Calculations on B on the Si site at the (101) twin boundary in C54 TiSi2 (substituting for Si 2.0 Å from the boundary plane, one solute atom per 0.80 nm², with a the shortest axis and c the longest) with r2SCAN (remark: not checked against measurements) yield a segregation energy from a substitutional site in bulk TiSi2 (negative if bound) of -0.31 eV.